Computed values

VSi2 (vanadium disilicide) [P6222, no. 180], P trapped at a vacancy of V by r2SCAN+rVV10 on rescaled r2SCAN geometries (remark: not checked against measurements) → log10 of the vacancy concentration per host atom required to trap 50% of the P at 100 °C -42.1, log10 of the vacancy concentration per host atom required to trap 50% of the P at 400 °C -23.8, log10 of the vacancy concentration per host atom required to trap 50% of the P at 800 °C -15.3
TiSi2 (titanium disilicide) [Fddd, no. 70], P trapped at a vacancy of Ti by PBEsol on rescaled r2SCAN geometries (remark: not checked against measurements; the lowest interstitial has a host atom off its site, which may take a high barrier to reach; in the undisturbed crystal it would dissolve less, bind to vacancies more strongly and perhaps move faster) → log10 of the vacancy concentration per host atom required to trap 50% of the P at 100 °C -32.4, log10 of the vacancy concentration per host atom required to trap 50% of the P at 400 °C -18.0, log10 of the vacancy concentration per host atom required to trap 50% of the P at 800 °C -11.3